Simulation summary

formula	space group	method	states at Fermi level with spin-orbit coupling [per eV per atom]
VPd4Pt4	I4/mmm	r2SCAN	1.19